First-principles data

Crystal, Space group, Theory, (ρλ)_max (worst transport axis) [×10⁻¹⁶ Ω m²]
NiSr3Zn3, "C2/m, no. 12", r2SCAN, 36.5